Formula, Case, Theory, Remark, "Lowest unoccupied level of the slab (after the step, with any gaseous product gone, relative to vacuum) [eV]"
"SiO₂ (amorphous, OH surface density 4.1/nm²)", "etch step (*O)Si(OH)3 + HCOOH(g) → *OH + Si(OCHO)(OH)3(g) (HCOOH breaking the last Si-O back bond; once the site has reacted with 2 H2O), reacting Si initially has O nearest neighbors at 1.61, 1.61, 1.63 and 1.65 Å and loses its bond to the one at 1.63 Å, 1.45 nm² cell", HSE06-D3(BJ)//r2SCAN+rVV10, "one patch of a glass that a learned potential made; one site of one small amorphous model; the surface is metastable, as it has a lower form", -1.41
"Si(100)-(2×1), with one H on each dimer atom", "reaction Si-H* + SiH4 → Si-SiH3* + H2 (ligand exchange on a hydrogen-ended surface), 1.18 nm² cell", r2SCAN+rVV10, "its k-points omit Γ, so the gap may be too wide", -3.57
H-terminated Ge(100)-(2×1) (one H per dimer atom), "etch step (*Ge)2(*GeH)GeH + H2O(g) + H2O(g) → (*Ge)(*GeH)GeH(OH) + *GeH + H2O(g) (H2O breaking the Ge-Ge back bond, with a second H2O as the proton's relay), lateral cell size: 1.28 nm²", HSE06-D3(BJ)//r2SCAN+rVV10, "its k-points omit Γ, so the gap may be too wide", -3.66